Calculated properties

| Compound | Space group | Case | Functional | Remark | Substitution energy [eV] |
|---|---|---|---|---|---|
| Ba3Si2As4 | C2/c | Sb_As defect (next to 2 Si), 1 of 16 replaced | r2SCAN+rVV10 | doubtful: it includes the strain energy of another functional's geometry | 0.6 |
| Ga4GeSb2Se | I-42m | S substituting for Sb, 1 in 10 | GGA-PBEsol | doubtful | -0.7 |
| YTiNO2 | I212121 | As_N defect, 1 of 8 replaced | r²SCAN | - | 4.6 |
| D022 VAl3 | - | Ta_Al defect (site 2 of 2), 1 of 27 replaced | LAK | doubtful: it includes the strain energy of another functional's geometry | 1.6 |
| Zr5BN4 | I4/m | Hf_Zr defect (next to 1 B and 5 N), 1 of 15 replaced | GAM | - | 0.0 |
| sudovikovite (PtSe2) | - | Li_Pt defect, 1 of 9 replaced | r²SCAN | doubtful: it includes the strain energy of another functional's geometry | 0.6 |
| Y5Si3 | P63/mcm | Al substituting for Si, 1 in 12 | r²SCAN | - | 1.2 |
| Pd3In7 | Im-3m | Na_In defect (7-fold site), 1 of 28 replaced | GGA-PBEsol | - | 0.8 |